Calculated properties

Formula, Space group, Theory, Remark, Orientationally averaged effective hole mass (harmonic average) [m₀]
InAl2NP2, Imm2, MVS, doubtful, 0.553